Simulation summary

Formula & System & Theory & Remark & O 1s BE shift (initial state only) vs. mean O BE of the defect-free film [eV] & O 1s binding energy shift in the initial-state approximation, relative to the same atom without the defect [eV] \\
\hline
low-density amorphous InGaZnO$_{4}$ (5.53 g/cm³) & O atom (bonded to 2 Ga and 1 Zn; 2.88 Å from the defect) at an O vacancy holding one H (charge +1; as H on metal; the missing O was bonded to 1 In, 1 Ga and 1 Zn; nearest metals Ga at 1.7 Å, Zn at 2.0 Å, In at 2.3 Å, Ga at 2.8 Å and Ga at 3.3 Å) & r2SCAN & not checked against measurements; a learned potential made the glass; includes a lasting rearrangement of the glass; without the cell's charged background, about 0.2 eV higher per unit of positive charge; with the core hole its sign may differ & 0.54 & 0.15 \\
a-In–Ga–Zn–O with cation ratio In:Ga:Zn = 2:1:3 & O atom (bonded to 2 In, 1 Ga and 1 Zn; 3.10 Å from the defect) at an O vacancy holding one H (charge +1; as H on metal; the missing O was bonded to 2 In, 1 Ga and 1 Zn; nearest metals In at 2.1 Å, In at 2.3 Å, Ga at 2.3 Å, Zn at 3.0 Å and Zn at 3.4 Å) & r2SCAN & not checked against measurements; a learned potential made the glass; without the cell's charged background, about 0.2 eV higher per unit of positive charge; with the core hole its sign may differ & -0.02 & 0.01 \\
amorphous In-Ga-Zn oxide (In:Ga:Zn = 1:3:2) & O atom (bonded to 2 Ga and 1 Zn; 2.91 Å from the defect) at an O vacancy holding two H (charge 0; as two H on metals; the missing O was bonded to 2 In and 1 Ga; nearest metals In at 1.8 Å, Ga at 1.8 Å, In at 2.3 Å, Ga at 3.1 Å and Ga at 3.2 Å) & r2SCAN & not checked against measurements; a learned potential made the glass; with the core hole its sign may differ & -0.46 & 0.10 \\
am-Ga$_{2}$O$_{3}$ & O atom (bonded to 3 Ga; 3.41 Å from the defect) at an O vacancy holding two H (charge 0; as two H on metals; the missing O was bonded to 3 Ga; nearest metals Ga at 1.6 Å, Ga at 1.8 Å, Ga at 2.7 Å, Ga at 2.8 Å and Ga at 3.4 Å) & r2SCAN & not checked against measurements; a learned potential made the glass; with the core hole its sign may differ & 0.82 & 0.45 \\
a-In–Ga–Zn–O with cation ratio In:Ga:Zn = 1:2:1 & O atom (bonded to 2 Ga and 1 Zn; 2.91 Å from the defect) at an O vacancy holding one H (charge -1; as H on metal; the missing O was bonded to 1 Ga and 3 Zn; nearest metals Zn at 1.7 Å, Zn at 1.8 Å, Zn at 2.3 Å, Ga at 2.8 Å and In at 3.5 Å) & r2SCAN & not checked against measurements; a learned potential made the glass; metals trap two of the electrons, and in HSE06 such forms are almost never as stable as charge +1; without the cell's charged background, about 0.2 eV higher per unit of positive charge; with the core hole its sign may differ & -0.11 & -0.10 \\
a-In–Ga–Zn–O with cation ratio In:Ga:Zn = 4:2:3 & O atom (bonded to 2 In and 1 Zn; 2.88 Å from the defect) at interstitial H (charge -1; as a hydroxyl; nearest metals Ga at 2.4 Å, Zn at 2.5 Å, Ga at 2.8 Å, Ga at 2.9 Å and In at 3.0 Å) & r2SCAN & not checked against measurements; a learned potential made the glass; it may ionize in a larger cell; metals trap two of the electrons, and in HSE06 such forms are almost never as stable as charge +1; includes a lasting rearrangement of the glass; without the cell's charged background, about 0.2 eV higher per unit of positive charge; with the core hole its sign may differ & -0.20 & -0.30 \\
a-In–Ga–Zn–O with cation ratio In:Ga:Zn = 1:3:6 & O atom (neighbours Ga at 1.80 Å (which has 4 O), Ga at 1.85 Å (4 O), Zn at 2.06 Å (4 O); 3.22 Å from the defect) at an O vacancy (charge +2; the missing O was bonded to 2 Ga and 1 Zn; nearest metals Ga at 1.8 Å, Zn at 2.0 Å, Ga at 2.7 Å, Zn at 3.0 Å and Zn at 3.5 Å) & r2SCAN & not checked against measurements; a learned potential made the glass; includes a lasting rearrangement of the glass; without the cell's charged background, about 0.2 eV higher per unit of positive charge; with the core hole its sign may differ & -0.12 & -0.76 \\
amorphous Ga-Zn-O with Ga:Zn = 1:5 & O atom (bonded to 4 Zn; 3.12 Å from the defect) at interstitial H (charge +1; as a hydroxyl; nearest metals Zn at 2.4 Å, Zn at 2.5 Å, Zn at 2.5 Å, Zn at 2.6 Å and Zn at 2.6 Å) & r2SCAN & not checked against measurements; a learned potential made the glass; without the cell's charged background, about 0.2 eV higher per unit of positive charge; with the core hole its sign may differ & 0.15 & 0.13 \\
a-In–Ga–Zn–O with cation ratio In:Ga:Zn = 2:1:1 & O atom (bonded to 3 In and 1 Ga; 3.41 Å from the defect) at an O vacancy (charge +2; the missing O was bonded to 3 In and 1 Zn; nearest metals In at 2.2 Å, In at 2.2 Å, In at 2.4 Å, Zn at 2.9 Å and In at 3.6 Å) & r2SCAN & not checked against measurements; a learned potential made the glass; includes a lasting rearrangement of the glass; without the cell's charged background, about 0.2 eV higher per unit of positive charge; with the core hole its sign may differ & 0.50 & 0.28 \\
amorphous In-Ga-Zn oxide (In:Ga:Zn = 2:1:2) & O atom (bonded to 2 In and 2 Zn; 3.20 Å from the defect) at an O vacancy (charge +2; the missing O was bonded to 2 Ga and 1 Zn; nearest metals Zn at 2.1 Å, Ga at 2.3 Å, Ga at 2.8 Å, Zn at 3.1 Å and In at 3.1 Å) & r2SCAN & not checked against measurements; a learned potential made the glass; without the cell's charged background, about 0.2 eV higher per unit of positive charge; with the core hole its sign may differ & 0.19 & -0.15 \\
amorphous In-Zn-O with In:Zn = 2:1 & O atom (bonded to 4 In; 2.18 Å from the defect) at interstitial H (charge -1; as a hydroxyl; nearest metals Zn at 2.3 Å, Zn at 2.5 Å, In at 2.7 Å, In at 2.9 Å and In at 2.9 Å) & r2SCAN & not checked against measurements; a learned potential made the glass; it may ionize in a larger cell; metals trap two of the electrons, and in HSE06 such forms are almost never as stable as charge +1; includes a lasting rearrangement of the glass; without the cell's charged background, about 0.2 eV higher per unit of positive charge; with the core hole its sign may differ & 0.06 & -0.04 \\
amorphous In-Zn oxide (In:Zn = 1:1) & O atom (of a hydroxyl; neighbours In at 2.16 Å (which has 6 O), In at 2.18 Å (5 O); H at 0.986 Å; 0.99 Å from the defect) at interstitial H (charge -1; as a hydroxyl; nearest metals In at 2.6 Å, In at 2.6 Å, Zn at 2.7 Å, In at 2.7 Å and In at 2.9 Å) & r2SCAN & not checked against measurements; a learned potential made the glass; it may ionize in a larger cell; metals trap two of the electrons, and in HSE06 such forms are almost never as stable as charge +1; without the cell's charged background, about 0.2 eV higher per unit of positive charge; with the core hole its sign may differ & 0.34 & -0.39 \\
a-In–Ga–Zn–O with cation ratio In:Ga:Zn = 1:1:2 & O atom (bonded to 1 In, 1 Ga and 1 Zn; to 2 In, 1 Ga and 1 Zn without the defect; 2.19 Å from the defect) at an O vacancy (charge +2; the missing O was bonded to 1 In, 1 Ga and 2 Zn; nearest metals Zn at 1.7 Å, In at 2.3 Å, Ga at 2.5 Å, Zn at 3.1 Å and Zn at 3.3 Å) & r2SCAN & not checked against measurements; a learned potential made the glass; includes a lasting rearrangement of the glass; without the cell's charged background, about 0.2 eV higher per unit of positive charge; with the core hole its sign may differ & 0.34 & 0.56 \\
a-In–Ga–Zn–O with cation ratio In:Ga:Zn = 10:1:1 & O atom (bonded to 4 In; 2.27 Å from the defect) at interstitial H (charge -1; as a hydroxyl; nearest metals In at 2.4 Å, In at 2.5 Å, In at 2.5 Å, In at 2.6 Å and In at 3.1 Å) & r2SCAN & not checked against measurements; a learned potential made the glass; it may ionize in a larger cell; metals trap two of the electrons, and in HSE06 such forms are almost never as stable as charge +1; includes a lasting rearrangement of the glass; without the cell's charged background, about 0.2 eV higher per unit of positive charge; with the core hole its sign may differ & 0.30 & 0.17 \\
a-In–Ga–Zn–O with cation ratio In:Ga:Zn = 2:2:1 & O atom (bonded to 1 In and 2 Ga; 2.78 Å from the defect) at interstitial H (charge -1; as a hydroxyl; nearest metals Zn at 2.5 Å, Ga at 2.5 Å, In at 2.8 Å, Zn at 2.8 Å and In at 3.0 Å) & r2SCAN & not checked against measurements; a learned potential made the glass; metals trap two of the electrons, and in HSE06 such forms are almost never as stable as charge +1; without the cell's charged background, about 0.2 eV higher per unit of positive charge; with the core hole its sign may differ & 0.13 & -0.06 \\
amorphous Ga-Zn-O with Ga:Zn = 5:1 & O atom (bonded to 3 Ga and 1 Zn; 3.79 Å from the defect) at interstitial H (charge +1; as a hydroxyl; nearest metals Ga at 2.4 Å, Ga at 2.6 Å, Ga at 2.6 Å, Ga at 2.8 Å and Ga at 3.4 Å) & r2SCAN & not checked against measurements; a learned potential made the glass; includes a lasting rearrangement of the glass; without the cell's charged background, about 0.2 eV higher per unit of positive charge; with the core hole its sign may differ & 0.65 & 0.18 \\